First-principles data

We ran DFT-r2SCAN on RuIr3Pt2Ni2Si8 (space group Cm) and found that its mean distance from Ir to its 6 nearest neighbours is 2.485 Å and its mean distance from Ru to its 6 nearest neighbours is 2.460 Å.
We ran DFT-r2SCAN on IrPtPd₄Ge₈ (space group No. 2) and found that its mean distance from Ir to its 6 nearest neighbours is 2.495 Å.